compound	symmetry	case	functional	remark	result
Si2CGe	P3m1	neutral Si-on-Ge antisite (Si_Ge) (site 2 of 2), simulation box of 32 atoms	SCAN	-	density of states within about 0.4 eV of the Fermi energy 0.122 states/eV per atom
HfSSe	P3m1	sheet, 1 ML	r2SCAN	doubtful	electron affinity (EA) 4.94 eV
Fe2CoNi	P4/mmm	-	MEAM (force field)	-	elastic modulus C44 110.3 GPa; Poisson's ratio (Hill) 0.343
GeSnO4	Cmmm	-	rev-vdW-DF2	-	calculated lowest direct bandgap 1.106 eV
BaCa2NBi	P4/mmm	-	PET-OMAD-S (machine-learned potential)	-	compression modulus 46 GPa
SiP	-	sheet	HSE06	-	ionization energy 6.14 eV
Mg2SSe	P-4m2	P substitutional on Se (P_Se), substituted fraction x = 1/8	PBEsol	-	net spin magnetization integrated over the cell 0.999 μ_B; maximum spin magnetic moment on a single atom 0.267 μ_B
SrAg2AlSb	I4mm	(100) surface, 8.9 Å film	LDA	-	surface formation energy 0.95 J/m^2
PdAg2	-	(001) film, about 9 Å thick ({110} on the underlying cubic axes), with Au for the outermost Ag	RPBE	-	calculated energy band gap 0.00 eV
ScLa2FeO6	R-3	-	CHGNet 0.3.0 (machine-learned potential)	not the ground state	highest Gamma-point phonon wavenumber of the calculated cell 707.0 1/cm
rock-salt NaF	Fm-3m	(001) slab, thickness t = 11.7 Å	PW91	-	ionization energy 6.87 eV
Pt4SeS3Te4	-	sheet	PBEsol	doubtful	hole effective mass (harmonic mean over directions) 1.029 m_0
PbO	P4/nmm	sheet, 4-layer	LDA	-	ionization energy 4.51 eV
Hf4Nb2C3N3	Pm	neutral N vacancy (site 1 of 3), 24-atom cell	PBEsol	-	average nearest-neighbor outward relaxation at the defect site 0.040 Å; maximum host-atom displacement 0.063 Å
Y2Sc3AlIn2N8	Pmm2	-	PBE	doubtful: the cell and its end members may not have kept one structure	ΔE_mix vs. Pmm2 Y2Sc3In3N8 and Pmm2 Y2Sc3Al3N8 4.399 meV per atom
WMo3	Cmmm	-	PW91	-	density of states within about 0.2 eV of the Fermi energy 0.586 states/eV per atom; average Fermi velocity 7.402 10⁵ m/s